First-principles data

Crystal, Case, Functional, Remark, Quadrupole coupling C_Q of ¹⁷O [MHz]
low-density amorphous InGaZnO4 (5.53 g/cm³), "O atom (bonded to 1 In, 1 Ga and 2 Zn; to 1 In and 3 Zn without the defect; 3.07 Å from the defect) at interstitial H (charge -1; as H on metal; nearest metals Zn at 1.6 Å, Zn at 1.7 Å, In at 3.2 Å, In at 3.4 Å and Zn at 3.4 Å)", LAK on r²SCAN geometries, such values missed their lab check; a learned potential made the glass; usually not the lowest form at this charge, -2.80